When an O atom (bonded to 2 Ga and 1 Zn at 1.82 to 2.20 Å) in InGaZnO4 with an amorphous structure (defect-free, quenched sample 6) is calculated with r2SCAN with semicore states (remark: such values missed their lab check; a learned potential made the glass), the ¹⁷O quadrupolar coupling constant C_Q is 5.65 MHz.